Computed values

We ran LAK + Boltzmann transport with a constant mean free path on Cu5Sn2Te7 [C2] (r2SCAN structure, axes b < c < a) (remark: the same calculation in r2SCAN missed its lab check; without dispersion, so weakly bound layers or chains may lie too far apart) and found that its orientationally averaged weak-field ordinary Hall coefficient at 295 K is 16.6 ×10⁻¹⁰ m³/C.

We ran r2SCAN meta-GGA on tungsten silicide (WSi<sub>2</sub>) [I4/mmm, No. 139] (C11b structure, uniaxial compression along [100], all other stress components relaxed) (remark: past the first instability in r2SCAN) and found that its lowest normal-mode frequency of a small supercell at 12% compression strain (center-of-mass translations omitted, negative for an unstable mode) is -2.99 THz and its lowest normal-mode frequency of a small supercell at 14% compression strain (center-of-mass translations omitted, negative for an unstable mode) is -4.62 THz.

When the gas-phase dissociation SiMeBr3⁻ → SiMeBr2 + Br⁻ is calculated with ωB97M-V//ωB97X-D3(BJ) (remark: not checked against measurements), the reaction energy for dissociation at 0 K is 1.46 eV.

We ran r²SCAN+rVV10 on a free-standing (110) film of 4 cation layers cut from rutile (P42/mnm) GeO2 (bare) (remark: not checked against measurements) and found that its surface excess stress parallel to the cell edge of length 2.88 Å (positive values indicate tension) is 4.78 N/m, its tension-positive surface stress at right angles to the cell's 2.88 Å side is -1.22 N/m and its magnitude of the surface shear stress along the 2.88 Å cell edge is 0.00 N/m.

When t-phase (P42/nmc) HfO<sub>2</sub> with an uncompensated O-vacancy concentration of 6.25% of O sites (Hf<sub>32</sub>O<sub>60</sub> supercell, cell shape and volume relaxed to zero stress) is calculated with DFT-LDA (remark: the same calculation in r2SCAN+rVV10 missed its lab check; the tetragonal cell is distorted, and is tetragonal only on average; the gap is narrow, which makes responses unsure), the mean static k value at fixed strain is 40.7, the smallest principal value of ε<sub>r</sub>^S (static) is 23.5, the intermediate principal static dielectric constant (strain-clamped) is 39.5 and the largest principal static ε<sub>r</sub> at constant strain is 59.2.

When a surface Rh atom (bonded to 9 Rh, and to S of the adsorbate; 0.1 Å above the adsorbate-free surface's top heavy atom; one of 2 alike) beside intact adsorbed SF4 on bare Rh(111) slab (at a coverage of 1.01/nm²) is calculated with r²SCAN ΔSCF on r²SCAN+rVV10 geometries (remark: its lab check passed, but had no case like this), the Fermi-referenced Rh 3d5/2 XPS binding energy calibrated to a single measured peak is 306.95 eV, the Rh 3d5/2 chemical shift referenced to the substrate's own Rh 3d5/2 line is -0.27 eV, the Rh 3d5/2 BE shift from the substrate line (initial-state part only) is -0.48 eV and the final-state contribution to the Rh 3d5/2 core-level shift relative to the substrate peak is 0.21 eV.

We ran HSE06 ΔSCF on r²SCAN+rVV10 geometries on a Cl atom (bonded to Hf) of intact adsorbed HfCl4 on clean m-HfO<sub>2</sub>(-111) (at a coverage of 0.76/nm²) (remark: not checked against measurements; partly dissociated, with a bond stretched by over 18%) and found that its Cl 2p3/2 core-level shift with respect to Hf-bound Cl in gaseous HfCl<sub>4</sub> is -2.32 eV.

We ran PBE0-D3(BJ)//ωB97X-D3(BJ) on the gas-phase dissociative electron attachment e⁻ + Si(tBu)F3 → SiF3 + tBu⁻ (remark: not checked against measurements) and found that its thermochemical threshold at 0 K is 3.94 eV.

We ran optB88-vdW//r²SCAN+rVV10 on the reaction toluidine → C7H8N* + H* (by N-H scission, opening one of the surface's Si-N bonds; toluidine = p-toluidine) on amorphous Si3N4 with 4.3 NH2 and 4.3 NH per nm² (1.16 nm² cell) (remark: r2SCAN+rVV10 missed its lab check on barriers; its edge-sharing tetrahedra may be unusually reactive; one patch of a glass that a learned potential made; the slab has a lower form) and found that its E<sub>a</sub> from the adsorbed state is 1.55 eV and its TS energy relative to separated reactants is 0.56 eV.

When Pt on Hf's site in HfZrO4 [Pc] (net spin 1 μB at charge -5 and 0 μB at charge -6) is calculated with r2SCAN meta-GGA (remark: it has rearranged away from the named sites; one charge is never the lowest (negative U); an unsure charge correction), the offset ΔQ of the potential energy curve minima for charge states -5 and -6 is 3.53 amu^½ Å and the maximum ionic displacement between the -5 and -6 charge states is 0.19 angstrom.

When the etch step (*O)2SiF2 + CH2F2(g) → (*O)SiF3 + *OCH2F (CH2F2 breaking the Si-O back bond; once the site has reacted with 1 HF) on (101) surface of α-cristobalite SiO<sub>2</sub> with a single-silanol density of 4.9 nm⁻² (1.63 nm² surface cell) is calculated with HSE06-D3(BJ)//r²SCAN+rVV10 (remark: not checked against measurements), the adsorption energy E<sub>ads</sub> before reaction (negative = exothermic) is -0.30 eV, the reaction energy ΔE<sub>r</sub> (product relative to isolated reactants) is 0.00 eV and the reaction energy at the most favourable site found (product relative to separated reactants) is -0.14 eV.

When the reaction Ni(cyclo[CCHCHCHCH])(NO)* → Ni(NO)* + cyclo[CCHCHCHCH]* on Si-terminated NiSi2(111) is calculated with r²SCAN+rVV10//rev-vdW-DF2 (remark: this method puts whole depositions too far uphill), the Δ<sub>r</sub>E for separately adsorbed species is 0.44 eV.

We ran r²SCAN+rVV10 on rescaled rev-vdW-DF2 geometries on substitutional Mo at the Co site 3.8 Å below the Si-terminated CoSi<sub>2</sub>(111) surface (remark: the same calculation in rev-vdW-DF2 missed its lab check on pure metals; the thin clean slab is slightly more stable with its upper planes slid; a whole plane shifted sideways, so it may depend on the slab's size) and found that its Mo-for-Co substitutional energy E<sub>subst</sub> (reference states: pure solid Mo, pure ferromagnetic solid Co) is 2.28 eV.

When the reaction C4H9S* → C4H8 + S* + H* at a full inhibitor layer of butanethiol (bound by BuSH + OH* → C4H9S* + H2O; 4.1 per nm²) on amorphous WO<sub>3</sub> slab with a surface OH density of 4.1 per nm², modeling the native oxide on tungsten (1.46 nm² supercell) is calculated with transition-state theory on optB88-vdW//r²SCAN+rVV10 (remark: r2SCAN+rVV10 missed its lab check on layers' densities and losses; one patch of a glass that a learned potential made; the loss may only thin the layer), the base-10 logarithm of the per-site net rate in s⁻¹ at 150 °C, assuming no competing reactions is -6.0, the base-10 logarithm of the per-site net rate in s⁻¹ at 250 °C, assuming no competing reactions is -2.4, the base-10 logarithm of the per-site net rate in s⁻¹ at 350 °C, assuming no competing reactions is 0.0 and the base-10 logarithm of the per-site net rate in s⁻¹ at 450 °C, assuming no competing reactions is 1.8.

We ran HSE06 (partly with r²SCAN force constants) + T-matrix and Boltzmann transport on In replacing Zr (In<sub>Zr</sub>) in baddeleyite (zirconium oxide) (charge state -1, free-carrier scattering neglected, directionally averaged) (remark: the same calculation in r2SCAN missed its lab check on dopants that give free carriers; the defect's scattering is probably a little low; the host's anharmonic force constants fit less well than usual) and found that its defect concentration for a 10% reduction in lattice thermal conductivity at 300 K is 1.6e+20 per cm³.

When cyclo[CH<sub>2</sub>CH<sub>2</sub>CH<sub>2</sub>CH<sub>2</sub>CH<sub>2</sub>]* → cyclo[CH<sub>2</sub>CH<sub>2</sub>CH<sub>2</sub>CH<sub>2</sub>CH]* + H* on Ru(10-11) is calculated with rev-vdW-DF2, the carbon-hydrogen distance in the activated complex (bond being broken) is 1.57 angstrom, the modulus of the imaginary harmonic frequency of the transition structure on a rigid slab is 779 cm-1, the transition-state net Bader charge of the adsorbate is -0.12 e and the change in forward activation energy on including zero-point energy is -0.14 eV.